Relaxed structures from a DFT study of V on Ag's site at the 1/2⟨110⟩ edge dislocation in Ag (Fm-3m)

They can include metastable forms and reference structures, such as a clean host or a free molecule. Learned potentials proposed many of the starting structures, and made any amorphous part.

The defect in the dipole's cell (Ag743V, net moment 2.9 μB), relaxed in PBEsol with the first 502 atoms held:
744
Lattice="44.7243 0 0 0.0742 28.0606 2.4825 0 0 9.93" pbc="T T T"
Ag 17.828 1.309 0.727
Ag 14.84 1.382 0.706
Ag 21.371 8.113 0.733
Ag 26.768 0.944 0.816
Ag 29.738 0.881 0.825
Ag 32.713 0.858 0.827
Ag 35.686 0.871 0.828
Ag 38.652 0.923 0.821
Ag 41.619 1.02 0.801
Ag 23.794 1.052 0.793
Ag 20.813 1.187 0.76
Ag 2.205 8.219 0.763
Ag 18.615 8.267 0.823
Ag 4.942 8.344 0.886
Ag 15.89 8.344 0.969
Ag 7.666 8.354 1.034
Ag 10.408 8.318 1.119
Ag 13.159 8.323 1.093
Ag 7.291 3.689 1.427
Ag 10.323 3.689 1.405
Ag 13.361 3.683 1.412
Ag 16.388 3.652 1.448
Ag 22.384 3.413 1.539
Ag 1.283 3.509 1.516
Ag 19.396 3.549 1.497
Ag 4.277 3.631 1.471
Ag 28.517 10.221 1.529
Ag 31.339 10.193 1.513
Ag 34.165 10.188 1.512
Ag 36.99 10.206 1.524
Ag 39.812 10.262 1.542
Ag 28.304 3.215 1.581
Ag 31.247 3.175 1.585
Ag 34.188 3.17 1.587
Ag 37.128 3.201 1.586
Ag 25.353 3.294 1.567
Ag 40.073 3.27 1.574
Ag 43.03 3.377 1.551
Ag 25.702 10.288 1.553
Ag 22.903 10.407 1.585
Ag 42.62 10.367 1.566
Ag 20.121 10.562 1.635
Ag 39.712 17.345 1.584
Ag 25.831 17.373 1.585
Ag 17.342 10.686 1.708
Ag 23.053 17.515 1.652
Ag 20.268 17.665 1.696
Ag 17.464 17.769 1.726
Ag 14.562 10.723 1.789
Ag 8.808 5.973 2.09
Ag 11.844 5.965 2.076
Ag 14.892 5.957 2.115
Ag 32.773 19.72 2.148
Ag 17.975 5.896 2.209
Ag 5.738 5.956 2.161
Ag 30.025 19.703 2.204
Ag 35.52 19.691 2.205
Ag 41.464 5.625 2.344
Ag 23.972 5.651 2.331
Ag 44.409 5.737 2.311
Ag 21.005 5.773 2.288
Ag 2.676 5.865 2.253
Ag 32.761 12.556 2.338
Ag 27.299 19.698 2.344
Ag 38.246 19.675 2.345
Ag 29.819 5.511 2.363
Ag 32.726 5.492 2.366
Ag 35.631 5.503 2.367
Ag 38.542 5.545 2.361
Ag 26.904 5.562 2.354
Ag 27.154 12.611 2.386
Ag 29.958 12.569 2.353
Ag 35.565 12.558 2.35
Ag 38.371 12.588 2.378
Ag 24.356 12.707 2.422
Ag 41.173 12.672 2.41
Ag 21.567 12.853 2.458
Ag 18.78 12.996 2.5
Ag 24.57 19.807 2.48
Ag 40.269 26.726 2.541
Ag 25.29 26.754 2.535
Ag 22.306 26.885 2.501
Ag 19.326 27.015 2.471
Ag 16.354 27.112 2.452
Ag 15.985 13.076 2.55
Ag 21.801 19.961 2.551
Ag 18.983 20.08 2.573
Ag 31.277 26.631 2.572
Ag 34.289 26.625 2.573
Ag 37.287 26.649 2.564
Ag 28.276 26.666 2.561
Ag 19.32 1.252 3.226
Ag 13.339 1.399 3.183
Ag 16.335 1.353 3.197
Ag 31.307 7.837 3.17
Ag 34.17 7.833 3.171
Ag 25.595 7.933 3.179
Ag 28.447 7.867 3.174
Ag 37.033 7.854 3.174
Ag 39.893 7.911 3.177
Ag 22.768 8.042 3.195
Ag 42.737 8.008 3.181
Ag 0.821 8.142 3.21
Ag 28.582 14.949 3.192
Ag 31.373 14.935 3.154
Ag 34.161 14.929 3.153
Ag 36.953 14.933 3.188
Ag 25.787 15.014 3.243
Ag 39.749 14.986 3.238
Ag 28.253 0.907 3.305
Ag 31.225 0.865 3.309
Ag 34.2 0.86 3.31
Ag 37.169 0.891 3.308
Ag 25.282 0.993 3.289
Ag 40.134 0.966 3.295
Ag 22.304 1.118 3.26
Ag 43.105 1.082 3.269
Ag 19.987 8.192 3.252
Ag 3.578 8.291 3.299
Ag 22.998 15.146 3.287
Ag 20.211 15.298 3.324
Ag 17.251 8.322 3.375
Ag 6.304 8.363 3.445
Ag 17.415 15.407 3.36
Ag 20.63 22.358 3.43
Ag 17.692 22.455 3.404
Ag 14.527 8.338 3.522
Ag 23.609 22.231 3.481
Ag 9.034 8.334 3.572
Ag 11.785 8.315 3.603
Ag 26.657 22.117 3.568
Ag 38.895 22.092 3.571
Ag 29.737 22.073 3.653
Ag 32.779 22.068 3.678
Ag 35.819 22.06 3.653
Ag 5.781 3.67 3.93
Ag 8.806 3.692 3.894
Ag 11.843 3.686 3.887
Ag 14.876 3.675 3.91
Ag 32.771 17.316 3.92
Ag 35.542 17.3 3.949
Ag 23.871 3.349 4.037
Ag 41.549 3.32 4.047
Ag 44.516 3.442 4.017
Ag 20.892 3.481 4.002
Ag 2.778 3.575 3.977
Ag 17.894 3.609 3.955
Ag 27.108 10.249 4.022
Ag 29.928 10.204 4.002
Ag 32.752 10.188 3.993
Ag 35.578 10.193 3.999
Ag 38.402 10.228 4.015
Ag 24.3 10.341 4.05
Ag 41.218 10.309 4.035
Ag 27.222 17.332 4.026
Ag 30.001 17.311 3.951
Ag 38.321 17.31 4.025
Ag 26.83 3.249 4.058
Ag 29.776 3.19 4.066
Ag 32.718 3.168 4.068
Ag 35.658 3.181 4.069
Ag 38.599 3.23 4.064
Ag 44.016 10.436 4.065
Ag 21.511 10.482 4.09
Ag 24.442 17.438 4.104
Ag 18.733 10.634 4.151
Ag 15.952 10.715 4.233
Ag 21.663 17.594 4.159
Ag 18.868 17.723 4.195
Ag 22.225 24.591 4.223
Ag 19.252 24.716 4.192
Ag 13.175 10.72 4.3
Ag 31.262 24.349 4.346
Ag 34.299 24.343 4.347
Ag 28.23 24.369 4.316
Ag 37.328 24.352 4.319
Ag 25.218 24.456 4.268
Ag 16.433 5.937 4.64
Ag 7.278 5.972 4.6
Ag 10.327 5.968 4.559
Ag 13.363 5.963 4.571
Ag 31.397 19.716 4.645
Ag 34.149 19.71 4.645
Ag 19.499 5.839 4.736
Ag 4.199 5.92 4.693
Ag 28.363 5.532 4.842
Ag 31.273 5.498 4.847
Ag 34.178 5.494 4.849
Ag 37.086 5.52 4.848
Ag 25.441 5.602 4.827
Ag 40.001 5.581 4.837
Ag 22.495 5.708 4.795
Ag 42.932 5.678 4.812
Ag 1.173 5.801 4.769
Ag 31.359 12.56 4.825
Ag 34.163 12.555 4.823
Ag 36.968 12.568 4.845
Ag 28.661 19.69 4.751
Ag 36.885 19.673 4.752
Ag 28.556 12.584 4.85
Ag 39.773 12.623 4.877
Ag 25.754 12.651 4.886
Ag 22.96 12.776 4.922
Ag 25.937 19.738 4.901
Ag 17.839 27.069 4.942
Ag 20.174 12.93 4.96
Ag 17.383 13.045 5.007
Ag 23.192 19.886 5.006
Ag 20.397 20.026 5.048
Ag 26.782 26.703 5.033
Ag 38.779 26.68 5.037
Ag 23.798 26.817 5.001
Ag 20.815 26.952 4.968
Ag 29.774 26.643 5.051
Ag 32.783 26.625 5.056
Ag 35.791 26.632 5.053
Ag 32.767 14.932 5.63
Ag 35.556 14.927 5.65
Ag 20.813 1.187 5.725
Ag 17.828 1.309 5.692
Ag 14.84 1.382 5.671
Ag 29.877 7.848 5.654
Ag 32.739 7.832 5.652
Ag 35.602 7.84 5.655
Ag 27.019 7.895 5.659
Ag 38.464 7.878 5.658
Ag 24.177 7.982 5.667
Ag 41.318 7.954 5.66
Ag 21.371 8.113 5.698
Ag 44.147 8.07 5.673
Ag 2.206 8.219 5.728
Ag 29.979 14.938 5.652
Ag 38.352 14.95 5.695
Ag 27.184 14.973 5.7
Ag 24.391 15.073 5.749
Ag 26.768 0.944 5.781
Ag 29.738 0.881 5.79
Ag 32.713 0.858 5.792
Ag 35.686 0.87 5.793
Ag 38.651 0.923 5.786
Ag 41.619 1.02 5.766
Ag 23.794 1.052 5.758
Ag 18.615 8.267 5.788
Ag 21.605 15.224 5.789
Ag 18.814 15.36 5.824
Ag 4.942 8.344 5.851
Ag 15.89 8.344 5.934
Ag 22.113 22.297 5.934
Ag 19.157 22.411 5.897
Ag 7.666 8.354 5.999
Ag 25.123 22.168 6.002
Ag 10.408 8.318 6.084
Ag 13.159 8.323 6.058
Ag 28.201 22.086 6.099
Ag 37.353 22.067 6.1
Ag 31.261 22.07 6.155
Ag 34.295 22.064 6.155
Ag 4.277 3.631 6.436
Ag 7.291 3.689 6.392
Ag 10.324 3.689 6.37
Ag 13.361 3.683 6.378
Ag 16.388 3.652 6.413
Ag 31.386 17.315 6.411
Ag 34.156 17.31 6.41
Ag 28.304 3.215 6.546
Ag 25.353 3.294 6.532
Ag 40.073 3.27 6.54
Ag 22.384 3.413 6.504
Ag 43.03 3.377 6.516
Ag 1.283 3.509 6.481
Ag 19.396 3.549 6.462
Ag 28.517 10.221 6.494
Ag 31.34 10.193 6.478
Ag 34.165 10.188 6.477
Ag 36.99 10.206 6.489
Ag 25.702 10.289 6.518
Ag 39.812 10.262 6.507
Ag 42.62 10.367 6.531
Ag 28.612 17.314 6.467
Ag 36.931 17.296 6.466
Ag 39.712 17.345 6.549
Ag 25.831 17.373 6.55
Ag 31.247 3.175 6.55
Ag 34.188 3.17 6.552
Ag 37.128 3.201 6.55
Ag 22.903 10.407 6.55
Ag 20.121 10.562 6.6
Ag 23.053 17.515 6.617
Ag 17.343 10.687 6.673
Ag 20.268 17.665 6.661
Ag 17.464 17.769 6.691
Ag 23.719 24.522 6.727
Ag 20.736 24.657 6.689
Ag 17.773 24.765 6.664
Ag 14.563 10.723 6.754
Ag 32.781 24.347 6.833
Ag 35.816 24.342 6.819
Ag 26.722 24.403 6.775
Ag 29.744 24.354 6.817
Ag 38.835 24.379 6.779
Ag 11.843 5.965 7.041
Ag 5.738 5.956 7.126
Ag 8.807 5.973 7.055
Ag 14.893 5.957 7.08
Ag 32.773 19.72 7.113
Ag 2.676 5.865 7.218
Ag 17.974 5.896 7.174
Ag 30.026 19.703 7.169
Ag 35.52 19.691 7.17
Ag 29.819 5.511 7.328
Ag 32.726 5.492 7.331
Ag 35.631 5.503 7.332
Ag 38.542 5.546 7.326
Ag 26.904 5.562 7.319
Ag 41.464 5.625 7.309
Ag 23.972 5.651 7.296
Ag 44.409 5.737 7.276
Ag 21.005 5.773 7.252
Ag 29.958 12.569 7.318
Ag 32.761 12.556 7.303
Ag 35.565 12.558 7.314
Ag 38.371 12.589 7.343
Ag 27.299 19.698 7.309
Ag 38.246 19.675 7.31
Ag 27.154 12.611 7.351
Ag 24.356 12.707 7.386
Ag 41.173 12.673 7.375
Ag 21.567 12.853 7.423
Ag 24.57 19.807 7.445
Ag 19.326 27.015 7.436
Ag 16.354 27.112 7.416
Ag 18.78 12.996 7.465
Ag 15.985 13.076 7.515
Ag 21.801 19.961 7.516
Ag 18.983 20.08 7.538
Ag 31.277 26.631 7.537
Ag 34.289 26.625 7.538
Ag 37.287 26.649 7.529
Ag 28.276 26.666 7.526
Ag 40.269 26.726 7.506
Ag 25.29 26.754 7.5
Ag 22.306 26.885 7.466
Ag 13.339 1.398 8.148
Ag 31.307 7.837 8.135
Ag 34.17 7.833 8.136
Ag 25.595 7.933 8.144
Ag 28.447 7.867 8.139
Ag 37.033 7.854 8.139
Ag 39.893 7.911 8.141
Ag 42.737 8.008 8.146
Ag 31.374 14.934 8.119
Ag 34.161 14.929 8.118
Ag 22.304 1.118 8.225
Ag 43.105 1.082 8.234
Ag 19.32 1.252 8.191
Ag 16.335 1.353 8.162
Ag 22.768 8.043 8.16
Ag 0.821 8.142 8.175
Ag 19.987 8.192 8.217
Ag 28.582 14.949 8.157
Ag 36.954 14.932 8.153
Ag 25.787 15.014 8.208
Ag 39.749 14.986 8.203
Ag 28.253 0.907 8.27
Ag 31.225 0.865 8.274
Ag 34.2 0.86 8.275
Ag 37.169 0.891 8.273
Ag 25.282 0.993 8.254
Ag 40.134 0.966 8.26
Ag 3.578 8.291 8.264
Ag 17.251 8.322 8.34
Ag 22.998 15.146 8.252
Ag 20.211 15.298 8.289
Ag 17.414 15.407 8.325
Ag 6.304 8.363 8.41
Ag 23.609 22.231 8.445
Ag 20.63 22.358 8.395
Ag 17.692 22.455 8.369
Ag 9.034 8.333 8.537
Ag 14.527 8.338 8.487
Ag 26.657 22.117 8.533
Ag 38.895 22.092 8.536
Ag 11.785 8.315 8.568
Ag 29.736 22.073 8.618
Ag 32.778 22.068 8.644
Ag 35.819 22.06 8.618
Ag 2.778 3.575 8.942
Ag 17.894 3.609 8.92
Ag 5.782 3.67 8.895
Ag 8.805 3.692 8.86
Ag 11.843 3.686 8.852
Ag 14.877 3.675 8.874
Ag 30 17.311 8.915
Ag 32.771 17.316 8.884
Ag 35.542 17.3 8.913
Ag 26.83 3.249 9.023
Ag 29.776 3.19 9.031
Ag 32.718 3.168 9.033
Ag 35.658 3.181 9.034
Ag 38.599 3.23 9.029
Ag 23.871 3.349 9.002
Ag 41.55 3.319 9.012
Ag 44.516 3.442 8.982
Ag 20.893 3.481 8.967
Ag 27.108 10.249 8.987
Ag 29.928 10.204 8.967
Ag 32.752 10.188 8.958
Ag 35.578 10.193 8.964
Ag 38.402 10.228 8.98
Ag 24.3 10.341 9.015
Ag 41.218 10.309 9
Ag 44.016 10.436 9.03
Ag 27.222 17.332 8.99
Ag 38.321 17.309 8.989
Ag 21.51 10.483 9.055
Ag 18.732 10.634 9.116
Ag 24.442 17.438 9.068
Ag 21.663 17.594 9.123
Ag 15.952 10.715 9.198
Ag 18.868 17.723 9.159
Ag 25.218 24.456 9.233
Ag 22.225 24.591 9.188
Ag 19.252 24.716 9.157
Ag 13.175 10.721 9.265
Ag 31.262 24.349 9.311
Ag 34.3 24.343 9.312
Ag 28.231 24.369 9.281
Ag 37.328 24.352 9.284
Ag 10.328 5.968 9.524
Ag 13.363 5.963 9.535
Ag 16.434 5.937 9.606
Ag 7.278 5.973 9.566
Ag 31.397 19.716 9.609
Ag 34.149 19.71 9.609
Ag 1.173 5.801 9.734
Ag 19.5 5.839 9.701
Ag 4.199 5.92 9.658
Ag 28.661 19.69 9.715
Ag 36.885 19.673 9.716
Ag 28.363 5.532 9.807
Ag 31.273 5.498 9.812
Ag 34.178 5.494 9.814
Ag 37.086 5.52 9.813
Ag 25.441 5.602 9.792
Ag 40.001 5.581 9.802
Ag 22.495 5.708 9.76
Ag 42.932 5.678 9.777
Ag 28.556 12.584 9.816
Ag 31.36 12.56 9.79
Ag 34.163 12.555 9.788
Ag 36.968 12.568 9.81
Ag 39.773 12.623 9.842
Ag 25.754 12.651 9.851
Ag 22.961 12.776 9.887
Ag 20.174 12.93 9.925
Ag 25.937 19.739 9.865
Ag 20.815 26.952 9.932
Ag 17.839 27.069 9.906
Ag 17.383 13.045 9.972
Ag 23.192 19.886 9.97
Ag 20.397 20.026 10.012
Ag 29.774 26.643 10.015
Ag 32.783 26.625 10.02
Ag 35.791 26.632 10.017
Ag 26.782 26.703 9.997
Ag 38.779 26.68 10.001
Ag 23.798 26.817 9.965
Ag 29.877 7.848 10.619
Ag 32.739 7.832 10.617
Ag 35.602 7.84 10.62
Ag 27.019 7.895 10.624
Ag 38.464 7.878 10.623
Ag 24.177 7.982 10.632
Ag 41.318 7.954 10.625
Ag 44.147 8.07 10.638
Ag 29.979 14.938 10.616
Ag 32.767 14.932 10.595
Ag 35.557 14.928 10.613
Ag 38.352 14.95 10.66
Ag 27.184 14.973 10.664
Ag 24.391 15.073 10.713
Ag 21.605 15.224 10.753
Ag 18.814 15.36 10.788
Ag 22.113 22.297 10.898
Ag 19.158 22.411 10.861
Ag 25.123 22.168 10.966
Ag 28.2 22.085 11.064
Ag 31.261 22.07 11.119
Ag 34.295 22.064 11.119
Ag 37.354 22.067 11.065
Ag 28.612 17.314 11.432
Ag 31.387 17.315 11.375
Ag 34.156 17.31 11.374
Ag 36.93 17.296 11.43
Ag 17.773 24.765 11.628
Ag 26.722 24.403 11.739
Ag 38.835 24.379 11.743
Ag 23.719 24.522 11.691
Ag 20.736 24.657 11.653
Ag 32.781 24.346 11.797
Ag 35.816 24.342 11.783
Ag 29.744 24.354 11.781
Ag 2.852 1.276 0.74
Ag 5.831 1.371 0.712
Ag 8.822 1.405 0.7
Ag 11.835 1.408 0.699
Ag 44.594 1.149 0.772
Ag 0.684 10.512 1.604
Ag 3.463 10.661 1.666
Ag 6.243 10.735 1.748
Ag 42.49 17.479 1.653
Ag 0.552 17.631 1.697
Ag 3.353 17.748 1.723
Ag 6.17 17.831 1.732
Ag 14.646 17.823 1.748
Ag 9.02 10.731 1.816
Ag 11.79 10.717 1.832
Ag 8.996 17.844 1.756
Ag 11.82 17.844 1.76
Ag 43.965 12.809 2.443
Ag 7.436 27.15 2.446
Ag 10.409 27.178 2.445
Ag 13.383 27.162 2.445
Ag 2.026 12.959 2.481
Ag 4.818 13.069 2.526
Ag 40.978 19.774 2.482
Ag 43.25 26.848 2.509
Ag 1.502 26.983 2.479
Ag 4.474 27.086 2.456
Ag 7.613 13.108 2.575
Ag 10.404 13.104 2.604
Ag 13.192 13.099 2.594
Ag 43.748 19.926 2.556
Ag 1.842 20.052 2.57
Ag 4.696 20.14 2.565
Ag 7.541 20.188 2.567
Ag 10.41 20.202 2.579
Ag 13.273 20.192 2.584
Ag 16.134 20.155 2.579
Ag 1.361 1.216 3.238
Ag 4.341 1.33 3.209
Ag 7.324 1.394 3.189
Ag 10.328 1.41 3.181
Ag 42.54 15.107 3.281
Ag 0.603 15.261 3.318
Ag 3.396 15.387 3.349
Ag 6.198 15.457 3.383
Ag 9.003 15.479 3.407
Ag 11.807 15.478 3.414
Ag 14.612 15.459 3.394
Ag 0.198 22.324 3.434
Ag 3.137 22.428 3.405
Ag 6.052 22.501 3.393
Ag 8.958 22.534 3.387
Ag 11.865 22.539 3.389
Ag 14.774 22.514 3.391
Ag 41.942 22.197 3.484
Ag 2.074 10.59 4.115
Ag 41.102 17.404 4.104
Ag 4.852 10.709 4.188
Ag 43.881 17.557 4.16
Ag 1.95 17.696 4.194
Ag 4.762 17.792 4.211
Ag 7.582 17.838 4.229
Ag 10.407 17.847 4.243
Ag 13.234 17.837 4.238
Ag 16.056 17.801 4.22
Ag 43.329 24.555 4.23
Ag 1.578 24.683 4.196
Ag 4.53 24.781 4.178
Ag 7.472 24.841 4.17
Ag 16.297 24.804 4.174
Ag 10.411 24.864 4.167
Ag 13.352 24.852 4.169
Ag 7.633 10.738 4.269
Ag 10.405 10.721 4.314
Ag 40.338 24.426 4.272
Ag 42.57 12.735 4.908
Ag 0.634 12.887 4.943
Ag 39.61 19.711 4.902
Ag 2.989 27.039 4.949
Ag 5.954 27.129 4.93
Ag 14.869 27.142 4.929
Ag 8.921 27.169 4.927
Ag 11.895 27.172 4.927
Ag 3.421 13.023 4.985
Ag 6.216 13.092 5.035
Ag 42.356 19.851 5.01
Ag 41.76 26.783 5.007
Ag 44.741 26.915 4.976
Ag 9.009 13.108 5.076
Ag 11.797 13.102 5.086
Ag 14.588 13.091 5.057
Ag 0.428 19.993 5.051
Ag 3.26 20.101 5.059
Ag 17.56 20.122 5.059
Ag 6.118 20.168 5.061
Ag 8.981 20.198 5.065
Ag 11.84 20.2 5.067
Ag 14.704 20.178 5.064
Ag 44.594 1.149 5.737
Ag 2.852 1.276 5.705
Ag 5.831 1.369 5.679
Ag 8.823 1.405 5.666
Ag 11.835 1.407 5.664
Ag 41.146 15.039 5.743
Ag 43.933 15.184 5.783
Ag 1.998 15.329 5.817
Ag 4.796 15.431 5.847
Ag 16.013 15.439 5.86
Ag 7.601 15.474 5.878
Ag 10.405 15.48 5.898
Ag 13.209 15.471 5.889
Ag 43.439 22.262 5.938
Ag 1.671 22.38 5.9
Ag 4.597 22.467 5.883
Ag 7.506 22.52 5.875
Ag 10.411 22.54 5.87
Ag 13.319 22.531 5.872
Ag 16.231 22.489 5.878
Ag 40.428 22.137 6.006
Ag 0.684 10.512 6.569
Ag 3.463 10.66 6.632
Ag 42.491 17.479 6.618
Ag 6.243 10.733 6.714
Ag 0.551 17.631 6.662
Ag 3.355 17.75 6.688
Ag 6.171 17.817 6.705
Ag 8.994 17.846 6.722
Ag 11.821 17.844 6.725
Ag 14.646 17.823 6.713
Ag 41.835 24.488 6.732
Ag 0.095 24.621 6.694
Ag 3.056 24.737 6.669
Ag 6.002 24.818 6.652
Ag 14.825 24.833 6.653
Ag 8.941 24.858 6.651
Ag 11.881 24.862 6.651
Ag 9.02 10.73 6.781
Ag 11.791 10.717 6.796
Ag 43.964 12.809 7.408
Ag 2.025 12.957 7.446
Ag 40.978 19.774 7.447
Ag 1.503 26.981 7.444
Ag 4.473 27.086 7.421
Ag 7.437 27.151 7.411
Ag 10.408 27.176 7.41
Ag 13.383 27.162 7.41
Ag 4.818 13.07 7.491
Ag 7.613 13.108 7.54
Ag 43.748 19.926 7.519
Ag 1.841 20.051 7.544
Ag 13.273 20.192 7.547
Ag 16.133 20.155 7.544
Ag 43.25 26.848 7.473
Ag 10.405 13.101 7.569
Ag 13.192 13.099 7.559
Ag 4.695 20.139 7.555
Ag 7.541 20.186 7.558
Ag 10.41 20.202 7.553
Ag 10.326 1.409 8.145
Ag 1.362 1.214 8.203
Ag 4.341 1.329 8.173
Ag 7.324 1.393 8.153
Ag 42.541 15.108 8.247
Ag 0.602 15.26 8.283
Ag 3.395 15.385 8.313
Ag 6.198 15.46 8.347
Ag 9.004 15.478 8.372
Ag 11.807 15.477 8.379
Ag 14.61 15.46 8.359
Ag 41.944 22.197 8.449
Ag 0.199 22.324 8.4
Ag 3.134 22.43 8.371
Ag 6.053 22.487 8.368
Ag 8.96 22.536 8.353
Ag 11.864 22.539 8.354
Ag 14.773 22.514 8.357
Ag 2.074 10.59 9.08
Ag 41.103 17.404 9.069
Ag 43.883 17.558 9.126
Ag 4.532 24.778 9.142
Ag 7.471 24.838 9.134
Ag 16.298 24.804 9.14
Ag 10.411 24.865 9.134
Ag 13.353 24.853 9.133
Ag 4.852 10.71 9.153
Ag 7.633 10.739 9.234
Ag 1.953 17.696 9.158
Ag 4.767 17.802 9.182
Ag 7.577 17.848 9.2
Ag 10.405 17.848 9.207
Ag 13.232 17.837 9.204
Ag 16.055 17.801 9.185
Ag 40.338 24.426 9.238
Ag 43.329 24.555 9.193
Ag 1.577 24.683 9.164
Ag 10.405 10.721 9.279
Ag 42.57 12.735 9.874
Ag 0.633 12.886 9.908
Ag 3.422 13.024 9.95
Ag 39.608 19.71 9.867
Ag 44.74 26.916 9.94
Ag 2.991 27.036 9.914
Ag 5.955 27.125 9.896
Ag 14.869 27.142 9.894
Ag 8.92 27.166 9.892
Ag 11.896 27.173 9.892
Ag 6.216 13.096 9.999
Ag 9.009 13.11 10.041
Ag 14.588 13.092 10.022
Ag 42.352 19.851 9.974
Ag 0.422 19.994 10.017
Ag 3.276 20.101 10.024
Ag 17.562 20.122 10.024
V 6.117 20.165 10.025
Ag 8.965 20.198 10.03
Ag 11.847 20.2 10.032
Ag 14.707 20.178 10.029
Ag 41.759 26.783 9.972
Ag 11.798 13.101 10.052
Ag 41.146 15.038 10.708
Ag 43.933 15.183 10.749
Ag 1.998 15.329 10.781
Ag 4.797 15.433 10.812
Ag 16.014 15.439 10.825
Ag 7.6 15.477 10.843
Ag 4.605 22.457 10.84
Ag 7.498 22.509 10.834
Ag 10.41 22.54 10.836
Ag 13.317 22.53 10.837
Ag 16.231 22.489 10.843
Ag 10.405 15.48 10.861
Ag 13.21 15.47 10.855
Ag 43.44 22.261 10.903
Ag 1.673 22.38 10.865
Ag 40.429 22.137 10.969
Ag 3.055 24.738 11.634
Ag 6.002 24.814 11.618
Ag 14.824 24.833 11.618
Ag 8.942 24.859 11.616
Ag 11.881 24.863 11.615
Ag 41.836 24.487 11.697
Ag 0.094 24.621 11.659
